LiBa4Ga5Se12 in P-421c, r2SCAN+rVV10 optimized structure by B3LYP -> computed least direct gap 3.23 eV